DFT results

Ga4AlP2Bi3 in R3m; SevenNet-0 (machine-learned potential); formation energy: -0.10 eV per atom
ScCuS2 in R-3m; PBEsol; static dielectric constant: 13.6
anti-Ruddlesden-Popper Ca4Sb2O; PBEsol; computed band gap: 0.81 eV
CrNi4 in I4/m, on the lattice of MoNi4; PBEsol; computed band gap: 0.00 eV